Computed values

At the r2SCAN+rVV10 level, the reaction CoCp(CO)2 → Co(C5H5)(CO)* + CO (CoCp(CO)2 = dicarbonyl(cyclopentadienyl)cobalt) on non-crystalline SiO2 with 4.1 surface OH groups per square nanometer (1.45 nm² surface unit cell) (remark: one patch of a glass that a learned potential made; the slab has a lower form) shows a Co-O distance at the transition state (a bond that the reaction forms) of 2.07 Å, a Co-C distance at the transition state (a bond that the reaction breaks) of 2.72 Å and a lower bound on the transition state's imaginary frequency of 50 cm-1.